First-principles data

Task: estimate the DFT (PBE) result for Pb2HfTiO6 (P4mm) (started as Cm).
Answer: lowest optical phonon frequency at Γ (imaginary shown as negative) 42.68 cm-1 and average ε<sub>∞</sub> 6.268

Task: estimate the PET-MAD-S 1.6 (machine-learned potential) result for tetragonal HfSiS (P4/nmm, No. 129).
Answer: lowest optical phonon frequency at Γ (imaginary shown as negative) 102.5 cm-1